Calculated properties

At the r²SCAN level, Ti₂CN in P4/mmm, no. 123 shows an average volume per atom of 10 Å3/atom.
At the r2SCANh level, ordered Zr₀.₀₆₂₅Ti₀.₉₃₇₅O₂ in P4̄m2, no. 115 shows an average volume per atom of 11 Å3/atom.
According to HSE06+D3, InSb₃S₆ in Cmc2₁, no. 36 (spin-restricted) has an average volume per atom of 24 Å3/atom.
At the r2SCAN+rVV10 level, CsMgTl₁₁ in C2/m, no. 12 shows an average volume per atom of 30 Å3/atom.
According to r²SCAN, Sc₁₆Ge₁₅MoO₅₆ in R3̄m, no. 166 has an average volume per atom of 10 Å3/atom.
According to r2SCAN+rVV10, Li₂Ag₅Cd₅ in C2/m, no. 12 has an average volume per atom of 18 Å3/atom.
At the r²SCAN level, Ca₂SbH in P4/nmm, no. 129 shows an average volume per atom of 23 Å3/atom.
At the r²SCAN level, PbGe₂O₆ in P4₂/mnm, no. 136 shows an average volume per atom of 11 Å3/atom.